{"formula": "free-standing Hf0.5Zr0.5O2 slab (parent phase: tetragonal P42/nmc, orientation: (110), cation layers: 6)", "case": "indices based on a 3.6 × 3.6 × 5.2 Å unit cell, alternating Hf/Zr layers, 1 substitution(s) of 2 Cl for one O per 26 Å² on each side", "xc": "HSE06 on r2SCAN+rVV10 geometries", "remark": "not checked against measurements; the film left that phase as it relaxed, and what it became depends on the search", "excess energy per surface area (mean of both faces, relative to the crystal and free HCl and H2O at 0 K) [J/m²]": 0.617, "energy relative to the bulk monoclinic (P21/c) phase and free HCl and H2O at 0 K [meV per cation]": 293.1, "magnitude of the difference between its faces' vacuum levels [eV]": 0.11}